DFT results

Crystal & Symmetry & System & Functional & Remark & Result \\
\hline
antifluorite Rb2O & Fm-3m & neutral H interstitial, 24-atom cell & HSE06 & doubtful: the moment doesn't fit the electron count, so bands are partly filled on this k-mesh & theoretical largest gap near EF 1.896 eV; theoretical E_gap (HOMO-LUMO) 0.000 eV; total spin moment ms of the cell 0.750 μB; largest on-site spin moment 0.036 μB \\
Mg2CdZn4O7 & R3m, #160 & neutral antisite Mg on the Zn sublattice (Mg_Zn) (site 1 of 4), 42-atom supercell & DD-PBE0 & - & theoretical largest gap near EF 2.899 eV; theoretical E_gap (HOMO-LUMO) 2.899 eV \\
KB2SbO6 & R-3, #148 & neutral Li interstitial defect (Li_i), 40-atom supercell & BLYP & - & theoretical largest gap near EF 2.190 eV; theoretical E_gap (HOMO-LUMO) 0.145 eV \\
Zn7S3Se4 & R3m, #160 & Se-site P (P_Se) (site 2 of 4), sublattice concentration 1/12 & r²SCAN & doubtful: the moment doesn't fit the electron count, so bands are partly filled on this k-mesh & theoretical largest gap near EF 1.627 eV; theoretical E_gap (HOMO-LUMO) 0.000 eV \\
Na2HSI & P21/m, #11 & - & PBE0 & - & theoretical largest gap near EF 5.219 eV; theoretical E_gap (HOMO-LUMO) 5.219 eV \\
CdCN2 & R-3m, #166 & Cd-site Fe (Fe_Cd), sublattice concentration 1/13 & HSE06+SOC & doubtful & theoretical largest gap near EF 3.119 eV \\
Ba4BO7 & P1, #1 & middle dopant pair & LC-ωPBE & doubtful & theoretical largest gap near EF 4.969 eV \\
CsSc3Cu2Te6 & C2/m, #12 & - & r²SCAN+D3(BJ)-ATM & - & theoretical largest gap near EF 0.222 eV; theoretical E_gap (HOMO-LUMO) 0.222 eV \\